Computed values

According to SevenNet-0 (machine-learned potential), ordered MgGe0.5Si0.5O3 (space group Cc) has a cell volume per atom of 11.8 Å^3/atom. At the GGA-PBE level, a freestanding sheet of TaZrMoS6 shows a N(E) within ~0.2 eV of E_F of 0.536 states/eV per atom, a DOS spin polarization near E_F of 20.29 % and a maximum spin magnetic moment on a single atom of 1.136 μB. At the GGA-PBEsol level, magnesium silicon nitride (space group P3m1) shows a formation energy of -0.92 eV atom⁻¹. According to GFN1-xTB (tight binding), ordered Ga1.5Al0.5O3 (space group Cm) has a cell volume per atom of 11.1 Å^3/atom. At the GGA-PBEsol level, ordered Mo0.25W0.75 (space group Fm-3m) shows a cell volume per atom of 15.6 Å^3/atom. According to GGA-PBE, a freestanding sheet of antimony trisulfide has a VBM depth below vacuum of 5.68 eV. At the PET-MAD-S 1.6 (machine-learned potential) level, ZrWS2Te2 (space group Pm) (remark: doubtful: it includes the strain energy of another functional's geometry) shows a formation energy of -0.85 eV atom⁻¹. According to GGA-PBEsol, Hf2BiKO6 (space group Amm2) has a hole effective mass (harmonic mean over directions) of 1.721 mₑ.